Computed values

r²SCAN+rVV10 run on amorphous Zn0.4Sn0.31Al0.19Ga0.1O1.455 (remark: a learned potential made the glass) finished: average Z*(Al) = 2.85 e, average Z*(Ga) = 2.97 e, average Z*(O) = -2.00 e, average Z*(Sn) = 3.94 e, average Z*(Zn) = 2.14 e
r²SCAN+rVV10 run on amorphous La0.4Ti0.32Ta0.28O1.94 (remark: a learned potential made the glass) finished: average Z*(La) = 4.36 e, average Z*(O) = -2.49 e, average Z*(Ta) = 5.78 e, average Z*(Ti) = 4.57 e
r²SCAN+rVV10 run on amorphous Ge13Sb25Se37Te25 (remark: a learned potential made the glass) finished: average Z*(Ge) = 2.47 e, average Z*(Sb) = 3.02 e, average Z*(Se) = -2.01 e, average Z*(Te) = -1.37 e
r²SCAN+rVV10 run on amorphous Ga0.94Hf0.06O1.53 (remark: a learned potential made the glass) finished: average Z*(Ga) = 2.99 e, average Z*(Hf) = 4.74 e, average Z*(O) = -2.02 e